We ran r²SCAN on Sr2AuGa4Ge3 [P-4m2] and found that its unscreened Drude plasma energy is 4.41 eV, its lowest unscreened intraband plasma energy over electric-field directions is 1.54 eV, its energy of the lowest plasmon mode is 13.13 eV, its localised surface plasmon Q factor (−ε1/ε2) for 633 nm light is 0.16, its solar-weighted absorptance of an optically thick sample is 37 % and its luminous transmittance T_lum for a 10 nm thin film is 20 %.